Calculated properties

Zn2PaNpO8 (space group C2/m, monoclinic) was studied in r²SCAN, where its Vzz(Np) equals -116 ×10²¹ V/m² and its quadrupole asymmetry parameter for neptunium equals 0.60.

Within r²SCAN, ScZr5C6 (space group C2/m, monoclinic) is found to have a Vzz(Sc) of 0.09 ×10²¹ V/m², a quadrupole asymmetry parameter for scandium of 0.02, a size of the Sc NMR quadrupolar coupling CQ of 0.487 MHz and a maximum scandium nuclear quadrupole resonance (NQR) frequency of 0.104 MHz.

CsRbGeTe2Se (space group C2/m) was studied in r²SCAN+rVV10, where its Vzz(Se) equals -34.5 ×10²¹ V/m² and its quadrupole asymmetry parameter for selenium equals 0.40.

Within r²SCAN, HfTi2TaN4 (space group P2/m) is found to have a Vzz(Hf) of 1.83 ×10²¹ V/m², a quadrupole asymmetry parameter for hafnium of 0.84, a size of the Hf NMR quadrupolar coupling CQ of 149 MHz, a maximum hafnium nuclear quadrupole resonance (NQR) frequency of 29.6 MHz, a Vzz(Ta) of 1.65 ×10²¹ V/m² and a quadrupole asymmetry parameter for tantalum of 0.83.

Within r²SCAN, K3Mg2H7 (space group I4/mmm) is found to have a Vzz(Mg) of -0.32 ×10²¹ V/m², a quadrupole asymmetry parameter for magnesium of 0.00, a size of the Mg NMR quadrupolar coupling CQ of 1.52 MHz and a maximum magnesium nuclear quadrupole resonance (NQR) frequency of 0.455 MHz.

Within r²SCAN, Rb2PbW3O12 (space group R-3m, rhombohedral) is found to have a Vzz(W) of -22.0 ×10²¹ V/m² and a quadrupole asymmetry parameter for tungsten of 0.39.

CoRh6Pt5 (space group Immm, orthorhombic) was studied in r²SCAN, where its Vzz(Co) equals 4.33 ×10²¹ V/m², its quadrupole asymmetry parameter for cobalt equals 0.14, its size of the Co NMR quadrupolar coupling CQ equals 43.9 MHz and its maximum cobalt nuclear quadrupole resonance (NQR) frequency equals 9.40 MHz.

Within r²SCAN, CsLaCdO3 (space group P2_1/m, monoclinic) is found to have a Vzz(Cs) of -15.7 ×10²¹ V/m², a quadrupole asymmetry parameter for cesium of 0.26, a size of the Cs NMR quadrupolar coupling CQ of 1.31 MHz, a maximum cesium nuclear quadrupole resonance (NQR) frequency of 0.278 MHz, a Vzz(La) of 20.0 ×10²¹ V/m² and a quadrupole asymmetry parameter for lanthanum of 0.58.

Within r²SCAN+rVV10, NbAtCl3 (space group Immm, orthorhombic) is found to have a Vzz(Nb) of -3.06 ×10²¹ V/m², a quadrupole asymmetry parameter for niobium of 0.95, a size of the Nb NMR quadrupolar coupling CQ of 23.7 MHz, a maximum niobium nuclear quadrupole resonance (NQR) frequency of 3.65 MHz, a Vzz(At) of -71.3 ×10²¹ V/m² and a quadrupole asymmetry parameter for astatine of 0.30.

Within r²SCAN, YIr2GeSi (space group P4/nmm) is found to have a Vzz(Y) of 4.61 ×10²¹ V/m², a quadrupole asymmetry parameter for yttrium of 0.00, a Vzz(Ge) of -4.85 ×10²¹ V/m², a quadrupole asymmetry parameter for germanium of 0.00, a size of the Ge NMR quadrupolar coupling CQ of 23.0 MHz and a maximum germanium nuclear quadrupole resonance (NQR) frequency of 3.83 MHz.

Within r²SCAN+rVV10, YOCl (space group R-3m) is found to have a Vzz(Cl) of 0.71 ×10²¹ V/m², a quadrupole asymmetry parameter for chlorine of 0.00, a size of the Cl NMR quadrupolar coupling CQ of 1.40 MHz and a maximum chlorine nuclear quadrupole resonance (NQR) frequency of 0.700 MHz.

Within r²SCAN, Sc2NiPt2Cu (space group Ibam, orthorhombic) is found to have a Vzz(Sc) of 0.45 ×10²¹ V/m², a quadrupole asymmetry parameter for scandium of 0.21, a size of the Sc NMR quadrupolar coupling CQ of 2.42 MHz, a maximum scandium nuclear quadrupole resonance (NQR) frequency of 0.516 MHz, a Vzz(Ni) of -0.76 ×10²¹ V/m² and a quadrupole asymmetry parameter for nickel of 0.59.

La3CoAl3Ge2 (space group P-62m, hexagonal) was studied in r²SCAN, where its Vzz(La) equals 4.81 ×10²¹ V/m², its quadrupole asymmetry parameter for lanthanum equals 0.88, its size of the La NMR quadrupolar coupling CQ equals 23.9 MHz, its maximum lanthanum nuclear quadrupole resonance (NQR) frequency equals 4.70 MHz, its Vzz(Co) equals 5.43 ×10²¹ V/m² and its quadrupole asymmetry parameter for cobalt equals 0.00.

Zr2CrSi2 (space group C2/m) was studied in r²SCAN, where its Vzz(Cr) equals 1.09 ×10²¹ V/m², its quadrupole asymmetry parameter for chromium equals 0.86, its size of the Cr NMR quadrupolar coupling CQ equals 3.96 MHz and its maximum chromium nuclear quadrupole resonance (NQR) frequency equals 2.21 MHz.

Within r²SCAN, NiZn2 (space group Cmcm, orthorhombic) is found to have a Vzz(Ni) of 1.22 ×10²¹ V/m², a quadrupole asymmetry parameter for nickel of 0.29, a size of the Ni NMR quadrupolar coupling CQ of 4.77 MHz and a maximum nickel nuclear quadrupole resonance (NQR) frequency of 2.42 MHz.

NaBeB3O6 (space group Pna2_1, orthorhombic) was studied in r²SCAN, where its Vzz(Na) equals -1.06 ×10²¹ V/m², its quadrupole asymmetry parameter for sodium equals 0.64, its size of the Na NMR quadrupolar coupling CQ equals 2.65 MHz, its maximum sodium nuclear quadrupole resonance (NQR) frequency equals 1.41 MHz, its Vzz(Be) equals -0.23 ×10²¹ V/m² and its quadrupole asymmetry parameter for beryllium equals 0.91.